Computed values

formula, symmetry, case, method, result
Y₂PbC, No. 194, -, GGA-PBEsol, lowest optical phonon at the zone centre (negative if imaginary) 40.27 cm⁻¹
C9H9ClN2O2, P-1, +1.6% biaxial strain in the (001) plane, r²SCAN+D3(BJ)-ATM, "hole mass (harmonic mean over directions) 2.738 m_e; energy relative to the unstrained cell 0.234 meV/atom; mean in-plane stress, positive in tension 0.224 GPa"
MnRhPtNi, No. 47, -, GGA-PBEsol, formation energy -0.17 eV per atom
Tl₆WO₁₂, No. 148, -, PET-OMat-S (machine-learned potential), volume 14.3 Å³ per atom